Computed values

zinc-blende SiC, under biaxial strain of -0.5% in the (111) plane; PET-OMat-S (machine-learned potential); strain energy: 0.938 meV/atom; average in-plane stress (tensile positive): -2.908 GPa
beta-Si₃N₄ (space group P6₃/m, hexagonal); DFT-r2SCAN; electron band mass: 0.50 mₑ; vs lab value: Si3N4 (amorphous): electron mass = 0.5 m_e (film, approximate value)
RuCoSi₂ (space group P2₁, monoclinic), under biaxial strain of -2% in the (001) plane; DFT-PBEsol (remark: doubtful: the average over energy may be far from the value at the Fermi level itself, and can even change the other way); electronic DOS in a window of about ±0.2 eV centered on the Fermi energy: 0.731 states/eV per atom
Zr₂SSeTe₂ (space group P3m1, trigonal); rev-vdW-DF2; formation energy per atom: -1.21 eV/atom
PdIn3 (space group Immm); DFT-PBEsol; formation energy per atom: -0.24 eV/atom
BiSb3Se2Te4 (space group Imm2), at 1 GPa; DFT (LDA); theoretical bandgap: 0.00 eV
PbCdS2 (space group R3m), on the lattice of PbCdSe2; DFT-PBEsol; theoretical minimum direct energy gap: 1.445 eV
Ti₂CSi (space group Pmmn, orthorhombic); PET-MAD-S 1.6 (machine-learned potential); mean atomic volume: 13.2 A^3/atom
MgGeSi₂O₇ (space group C2, monoclinic); DFT-PBE; lowest zone-center optical phonon frequency (negative if imaginary): -95.95 1/cm
Sr₂ZrMnO₆ (space group P4/mmm, tetragonal); PW91 (remark: not the ground state); largest local magnetic moment (spin contribution): 2.817 μB
TiSe2, sheet; DFT-PBEsol; lowest zone-center optical phonon frequency (negative if imaginary): 136.3 1/cm
CuAu-ordered Ga₂PAs (space group P4̄m2, tetragonal), under biaxial strain of +1% in the (001) plane; GW (G0W0@PBE); theoretical minimum direct energy gap: 1.152 eV; vs lab value: GaP0.5As0.5 (alloy, F-43m): smallest direct gap = 2.04 eV (polycrystal, 1e+17 carriers per cm³, 300 K, electroreflectance)
VPbO₄ (space group Cmmm, orthorhombic), at the lattice parameters of VSnO₄; DFT-PBEsol; largest local magnetic moment (spin contribution): 0.865 μB
CsKNO8I (space group I-4m2); LAK (remark: doubtful: the average over energy may be far from the value at the Fermi level itself, and can even change the other way); electronic DOS in a window of about ±0.4 eV centered on the Fermi energy: 0.638 states/eV per atom
Ga₃P₂As (space group P3m1, trigonal), uniaxial strain ε = +1.5% along [0001]; DFT (LDA); average Poisson strain: -0.269 %
MgGa₂H₈ (space group P3̄m1, trigonal); DFT (LDA); hole eff. mass (directional harmonic avg.): 0.896 mₑ